Calculated properties

We ran r²SCAN on SmNb$_{17}$O$_{44}$ (I$\bar{4}$) (remark: 4f moments left out) and found that its total magnetic moment per atom is 0.0 μB per atom.